Computed values

amorphous phase of InGaZnO$_4$ (270 K/ps quench), Zn atom (bonded to 5 O; 2.53 Å from the defect) at an O vacancy holding two H (charge +2; as one H on metal and a hydroxyl; the missing O was bonded to 2 In and 1 Ga; nearest metals Ga at 1.8 Å, In at 2.4 Å, Zn at 2.9 Å, In at 3.0 Å and In at 3.7 Å)
functional: r2SCAN
remark: such values missed their lab check; a learned potential made the glass
quadrupole coupling C_Q of ⁶⁷Zn: 12.5 MHz
field-gradient asymmetry η: 0.37